{"formula": "a-Sn-Zn-O (Sn:Zn = 1:1) containing an H_i defect", "case": "avg. over sites", "xc": "HSE06", "remark": "a learned potential made the glass; not checked against measurements; the RPA puts such levels lower in energy; some of its traps are shallow in r2SCAN, and may ionise in a larger cell", "(-/+) level's depth below the conduction band minimum [eV]": -0.68, "depth of the ε(+1/-1) transition level below the CBM, after any downhill hop at each charge [eV]": -0.67}
{"formula": "missing oxygen atom in amorphous In-Ge oxide with an In-to-Ge atomic ratio of 5:1", "case": "avg. over sites", "xc": "DD-PBE0", "remark": "a learned potential made the glass; not checked against measurements; some of its traps are shallow in r2SCAN, and may ionise in a larger cell; leaves out sites that trap nothing; at some sites another trap is over 1 eV lower", "(0/2+) level's depth below the conduction band minimum [eV]": -0.08, "depth of the ε(+2/0) transition level below the CBM, after any downhill hop at each charge [eV]": -0.20, "+2/0 charge transition level below the conduction-band edge, without any site change between charge states [eV]": 0.07}
{"formula": "self-trapped holes (a peroxide at charge +2) in amorphous InGaZnO4 (cooled at 3 K/ps)", "case": "on atoms within a few Å of an O site at the top of the valence band, originally bonded to Ga at 1.86 Å, Zn at 2.01 Å, Ga at 2.08 Å, Zn at 2.16 Å", "xc": "HSE06 (relaxed in HSE06)", "remark": "a learned potential made the glass; not checked against measurements, and a related check on crystals missed; one site in one model; includes a lasting rearrangement of the glass", "(+/2+) level's depth below the conduction band minimum [eV]": 1.21, "(+/2+) level relative to the valence band maximum [eV]": 1.40}
{"formula": "interstitial O2 in an amorphous In–Ga–Zn oxide with atomic ratio In:Ga:Zn = 1:4:1", "case": "mean over sites beside voids", "xc": "HSE06", "remark": "a learned potential made the glass; not checked against measurements, and a related check on crystals missed", "(2-/0) level's depth below the conduction band minimum [eV]": 0.77, "(-/0) level's depth below the conduction band minimum [eV]": 0.84, "(2-/-) level's depth below the conduction band minimum [eV]": 0.71}